Crystal, Functional, Remark, Bond dissociation energy at 0 K [eV]
I atom loss from gaseous LuI2 to form LuI, ωB97M-V//ωB97X-D3(BJ), not checked against measurements, 2.90